Simulation summary

| crystal | case | method | remark | result |
|---|---|---|---|---|
| clean Si(100)-p(2×2) asymmetric-dimer surface after addition of 10.2 Cl/nm² | one impact of a neutral 25 eV H atom, at normal incidence onto a 0 K slab, aimed 0.1 Å from the highest Si, flight line 1.85 Å from Cl (1.0 Å above the top) and 0.10 Å from Si (at the top), depth below the top host atom, heights above it negative | r²SCAN molecular dynamics | the pseudopotentials make the closest collision's repulsion too low; one trajectory, not a mean | lattice kinetic energy of the slab at time 5.5 fs 2.72 eV; lattice kinetic energy of the slab at time 6.6 fs 2.86 eV; lattice kinetic energy of the slab at time 7.5 fs 2.76 eV; lattice kinetic energy of the slab at time 8.5 fs 2.63 eV; lattice kinetic energy of the slab at time 9.5 fs 2.45 eV; lattice kinetic energy of the slab at time 50.1 fs 0.79 eV |
| bare (100)-oriented TiN surface | one impact of a neutral 25 eV Kr atom, θ = 0°, impact parameters 1.08 Å to the topmost N and 1.12 Å to Ti 0.2 Å below the top, T = 0 K, depth z positive into the slab from the highest host atom, z < 0 above it | r²SCAN molecular dynamics | one trajectory, not a mean | lattice kinetic energy of the slab at time 261.1 fs 5.69 eV |
| bare W(110) | one impact of a neutral 50 eV Ar atom, incident at 30° from the normal, on a line that passes 0.55 Å from W at the top and 0.63 Å from W 2.1 Å below the top, slab at 0 K, depths below the host's highest atom, negative above it | r²SCAN molecular dynamics | one trajectory, not a mean | lattice kinetic energy of the slab at time 0.8 fs 0.00 eV; lattice kinetic energy of the slab at time 5 fs 0.00 eV; lattice kinetic energy of the slab at time 9.2 fs 0.00 eV; lattice kinetic energy of the slab at time 13.4 fs 0.00 eV; lattice kinetic energy of the slab at time 17.6 fs 0.01 eV; lattice kinetic energy of the slab at time 22.2 fs 0.75 eV |
| rearranged amorphous Si3N4 with F and NH | one impact of a neutral 5 eV O atom, normal incidence, impact parameter 1.77 Å to H (0.7 Å above the top) and 1.30 Å to N (at the top), slab at 0 K, depths below the host's highest atom, negative above it | r²SCAN molecular dynamics | the total energy wasn't well conserved; one trajectory, not a mean; a learned potential made the glass | lattice kinetic energy of the slab at time 1.2 fs 0.00 eV; lattice kinetic energy of the slab at time 9.2 fs 0.00 eV; lattice kinetic energy of the slab at time 17.2 fs 0.01 eV; lattice kinetic energy of the slab at time 25.3 fs 0.14 eV; lattice kinetic energy of the slab at time 33.5 fs 0.57 eV; lattice kinetic energy of the slab at time 41.9 fs 2.32 eV |
| α-cristobalite SiO2(101) with 4.9 Si-H per nm² | one impact of a neutral 25 eV Ar atom, incident along the normal, aimed at a point 0.1 Å from the highest Si atom, on a line that passes 0.68 Å from H 1.3 Å above the top and 0.10 Å from Si at the top, slab at 0 K, depths below the host's highest atom, negative above it | r²SCAN molecular dynamics | the total energy wasn't well conserved; one trajectory, not a mean | lattice kinetic energy of the slab at time 1.2 fs 0.00 eV; lattice kinetic energy of the slab at time 7.1 fs 0.00 eV; lattice kinetic energy of the slab at time 13 fs 0.13 eV; lattice kinetic energy of the slab at time 19.7 fs 1.49 eV; lattice kinetic energy of the slab at time 26.2 fs 1.55 eV; lattice kinetic energy of the slab at time 31.6 fs 6.51 eV |
| fluorinated monoclinic HfO2(-111) at a coverage of 18.3 F nm⁻² | one impact of a neutral 25 eV Ne atom, normally incident, aimed 1.14 Å from F at height 1.0 Å and 1.30 Å from Hf at depth 0.5 Å, substrate temperature 0 K, depths relative to the highest substrate atom, negative above it | r²SCAN molecular dynamics | one trajectory, not a mean | lattice kinetic energy of the slab at time 31.8 fs 6.94 eV; lattice kinetic energy of the slab at time 65.4 fs 8.04 eV; lattice kinetic energy of the slab at time 107.3 fs 8.84 eV; lattice kinetic energy of the slab at time 149 fs 8.57 eV; lattice kinetic energy of the slab at time 223.6 fs 7.74 eV |
| Mo(110), with half a layer of O in threefold hollows (2×1) | one impact of a neutral 50 eV Ar atom, incident at 55° from the normal, on a line that passes 1.28 Å from O 1.1 Å above the top and 1.56 Å from Mo at the top, slab at 0 K, depths below the host's highest atom, negative above it | r²SCAN molecular dynamics | one trajectory, not a mean | lattice kinetic energy of the slab at time 145.4 fs 9.58 eV; lattice kinetic energy of the slab at time 350.6 fs 6.76 eV |
| bare Ru(0001) | one impact of a neutral 15 eV Ar atom, incident along the normal, on a line that passes 0.77 Å from Ru at the top and 1.30 Å from Ru 2.0 Å below the top, slab at 0 K, depths below the host's highest atom, negative above it | r²SCAN molecular dynamics | one trajectory, not a mean | lattice kinetic energy of the slab at time 64.8 fs 3.20 eV; lattice kinetic energy of the slab at time 76.3 fs 3.70 eV; lattice kinetic energy of the slab at time 87.5 fs 2.94 eV; lattice kinetic energy of the slab at time 109.7 fs 2.47 eV; lattice kinetic energy of the slab at time 120.8 fs 2.58 eV; lattice kinetic energy of the slab at time 162.4 fs 4.41 eV |
| bare (100)-oriented MgO surface | one impact of a neutral 50 eV Ar atom, θin = 0°, aimed 0.1 Å from the topmost atom, here O, along a line 0.09 Å from O in the top level and 0.10 Å from Mg 2.1 Å below the top level, surface at 0 K, depth below the host's top atom, negative if above | r²SCAN molecular dynamics | one trajectory, not a mean | lattice kinetic energy of the slab at time 50.7 fs 19.57 eV; lattice kinetic energy of the slab at time 110.6 fs 14.16 eV; lattice kinetic energy of the slab at time 141.2 fs 13.22 eV; lattice kinetic energy of the slab at time 168.6 fs 13.03 eV; lattice kinetic energy of the slab at time 196.1 fs 19.32 eV; lattice kinetic energy of the slab at time 237.7 fs 12.63 eV |